DFT results

Y2GaInN4 (#119) by DFT-LDA → mean electron mass 0.21 electron masses